Computed values

Task: estimate the rigid-ion Morse (force field) result for zirconia (Pca21) (+1% biaxial strain in the (001) plane, other dimensions held).
Answer: energy relative to the unstrained structure 4.958 meV/atom and direction-averaged in-plane stress σip (positive for tension) 6.784 GPa